| crystal | space group | theory | volume [Å³/atom] |
|---|---|---|---|
| Ag2HgGeS4 | I-42m | r2SCAN+rVV10 | 22.8 |